Compound & Space group & System & Functional & Remark & Equilibrium activation energy for diffusion by the Pd vacancy mechanism, relative to its most stable site (Pd-rich limit) [eV] & Q (V_Pd mechanism, equilibrium, Si-rich, from the most stable site) [eV] \\
\hline
palladium silicide & P$\bar{6}$2m & germanium impurity atoms dissolved, rich limits set by the pure elements or spontaneous vacancies, ignoring other compounds & optB86b-vdW on r2SCAN geometries & the same calculation in r2SCAN missed its lab check; this route is in doubt & 5.80 & 1.77 \\